Within r2SCAN, ZnY3 (Pm-3m, cubic) is found to have an average volume per atom of 27.1 Å³ per atom.
Ir5La2B4 (Fmmm, orthorhombic) was studied in r2SCAN, where its average volume per atom equals 14.5 Å³ per atom.